double perovskite Ba₂CoMoO₆ by r2SCAN+U → distance between the nearest molybdenum and oxygen atoms 1.93 Å, distance between the nearest cobalt and oxygen atoms 2.13 Å, distance between the nearest barium and oxygen atoms 2.87 Å